gaseous [(CuCl)2]⁺, doublet, cation of: copper monochloride dimer by ωB97X-D3(BJ) → Hirshfeld charge on each Cu atom 0.63 e, Hirshfeld charge on each Cl atom -0.13 e, spin population (Hirshfeld) of each copper atom 0.30, spin population (Hirshfeld) of each chlorine atom 0.20
gaseous [(CuBr)2]⁺, doublet, cation of: copper monobromide dimer by ωB97X-D3(BJ) → Hirshfeld charge on each Cu atom 0.56 e, Hirshfeld charge on each Br atom -0.06 e, spin population (Hirshfeld) of each copper atom 0.27, spin population (Hirshfeld) of each bromine atom 0.23